HSE06 hybrid DFT predicts that a native P interstitial (P_i) in zincblende AlP [No. 216] has an ε(3+/1+) − Ev of 0.07 eV, an Ec − ε(3+/1+) of 2.22 eV, an ε(1+/0) − Ev of 1.39 eV, an Ec − ε(1+/0) of 0.90 eV, an ε(0/1-) − Ev of 1.42 eV and an Ec − ε(0/1-) of 0.87 eV.
HSE06 hybrid DFT predicts that a substitutional As impurity at the Si site (As_Si) in KSi2P3 [No. 15] (crystallographic site 8f, atomic coordinates (0.22, 0.44, 0.63)) has an ε(1+/0) − Ev of 1.47 eV and an Ec − ε(1+/0) of 0.21 eV.
r2SCAN with HSE06 band edges predicts that a substitutional C impurity at the As site (C_As) in ZnAlAsS [No. 160] has an ε(0/1-) − Ev of 0.08 eV and an Ec − ε(0/1-) of 2.19 eV.
HSE06 hybrid DFT predicts that a Ti monovacancy (V_Ti) in geikielite (MgTiO3) has an ε(1+/0) − Ev of 1.89 eV, an Ec − ε(1+/0) of 3.42 eV, an ε(0/3-) − Ev of 2.54 eV, an Ec − ε(0/3-) of 2.77 eV, an ε(3-/4-) − Ev of 2.77 eV and an Ec − ε(3-/4-) of 2.54 eV.